First-principles data

Compound  Space group  Case  Theory  Remark  Result
rhombohedral AlNdO<sub>3</sub>  -  -  r2SCAN+rVV10  4f moments left out  net magnetic moment 0.00 μB/atom
(10-14) LiO<sub>3</sub>V surface  R3c  -  r2SCAN  -  surface energy 0.77 J/m2
MnP-type PRu  -  spin-unpolarized  r2SCAN  -  volume 13.4 Å³/atom
Ir<sub>2</sub>Ni<sub>3</sub>O<sub>18</sub>Pt<sub>3</sub>Rh<sub>4</sub>  Pbam  -  r2SCAN+U  -  volume 10.9 Å³/atom
α-PbO2-type GeO2  Pbcn  carriers: electrons  PBEsol, with the gap widened to HSE06's  -  electronic permittivity with the gap widened to HSE06's 4.0; static permittivity with the gap widened to HSE06's 14.1
Bi<sub>2</sub>SnTe<sub>4</sub>  R-3m  temperature: 300  r2SCAN+rVV10  -  lattice thermal conductivity along c at 300 K by the Boltzmann equation in r2SCAN 0.59 W/(m K)
N<sub>5</sub>Zr<sub>6</sub>  C2/m  spin-orbit: if heavy  r2SCAN  -  logarithmic mean energy of the phonons that couple in r2SCAN, with any correction for spin-orbit coupling 28.7 meV; London penetration depth without defects in r2SCAN, with any correction for spin-orbit coupling 60 nm; coherence length without defects in r2SCAN, with any correction for spin-orbit coupling 74 nm; spread of the superconducting gap over the Fermi surface in r2SCAN, with any correction for spin-orbit coupling 69 %; product of λ and the phonons' mean square energy in r2SCAN, with any correction for spin-orbit coupling 914 meV²
MgN<sub>17</sub>Sc<sub>4</sub>Ti<sub>11</sub>  P1  -  r2SCAN  -  formation energy -1.90 eV/atom